Computed values

Task: estimate the HSE06 on r2SCAN geometries result for In2O3 (Ia-3) with Mo on 6.25% of the In sites (1.9×10²¹ cm⁻³) (periodic array of neutral dopants, site beside 6 O, at the undoped r2SCAN lattice, site symmetry -3, no spin-orbit coupling) (remark: not checked against measurements; another form is close in energy, and other methods may prefer it).
Answer: computed mean energy of the majority-spin Mo d level in the gap (above the valence band edge) 2.46 eV, computed bottom of the majority-spin Mo d level in the gap (above the valence band edge) 2.36 eV, computed top of the majority-spin Mo d level in the gap (above the valence band edge) 2.51 eV, filling of the majority-spin Mo d level in the gap 100 % and share on Mo of the majority-spin Mo d level in the gap 78 %

Q: What does r²SCAN give for Mo-substituted SnO2 (P42/mnm, Sn-site dopant fraction x = 6.25%, N_Mo = 1.7×10²¹ cm⁻³) (neutral dopants arranged periodically, fixed undoped r2SCAN cell, without spin-orbit interaction) (remark: not checked against measurements; dopant states pin the Fermi level, so the carrier count is an estimate)?
A: The computed mean energy of the majority-spin Mo d level in the gap (above the valence band edge) is 1.30 eV, the computed bottom of the majority-spin Mo d level in the gap (above the valence band edge) is 1.21 eV, the computed top of the majority-spin Mo d level in the gap (above the valence band edge) is 1.36 eV, the filling of the majority-spin Mo d level in the gap is 100 % and the share on Mo of the majority-spin Mo d level in the gap is 76 %.